DFT results

SrCa3Rh6Zn2 in R3m by PET-OMat-S (machine-learned potential) => atomic volume 18.6 A^3/atom